monochlorogermane (GeH₃Cl) in No. 36 was studied in rev-vdW-DF2, where its energy of formation equals -0.21 eV/atom. Within DFT-r2SCAN, Zr₂Ir in No. 140 is found to have an energy of formation of -0.73 eV/atom. Within DFT-r2SCAN, SrCa₃Ni in No. 2 is found to have an energy of formation of -0.01 eV/atom. NbVB3 in Cmcm was studied in DFT-r2SCAN, where its energy of formation equals -0.82 eV/atom. Within DFT-r2SCAN, CaY₂BeO₅ in No. 33 is found to have an energy of formation of -3.50 eV/atom. β-RuP4 in P-1 was studied in r2SCAN+rVV10, where its energy of formation equals -0.54 eV/atom. Zn2Si2AsP3 in C2 was studied in r2SCAN+rVV10, where its energy of formation equals -0.36 eV/atom. Within DFT-r2SCAN, ZrTa₂N₄ in No. 63 is found to have an energy of formation of -1.44 eV/atom. CrMnB₃ in No. 63 was studied in DFT-r2SCAN, where its energy of formation equals -0.40 eV/atom. Within r2SCAN+rVV10, Bi₆TeO₁₂ in No. 148 is found to have an energy of formation of -1.34 eV/atom. AuScO2 in R-3m was studied in DFT-HSE06, where its energy of formation equals -2.32 eV/atom. ZrTiCo in No. 74 was studied in DFT-r2SCAN, where its energy of formation equals -0.21 eV/atom. Within r2SCAN+rVV10, CsCl-type LiMg is found to have an energy of formation of -0.05 eV/atom. MnFe₄Ge₃ in No. 6 was studied in DFT-r2SCAN, where its energy of formation equals -0.01 eV/atom. BaPd₂In₂ in No. 129 was studied in r2SCAN+rVV10, where its energy of formation equals -0.67 eV/atom. Within r2SCAN+rVV10, HgSnAs₂ in No. 122 is found to have an energy of formation of -0.04 eV/atom.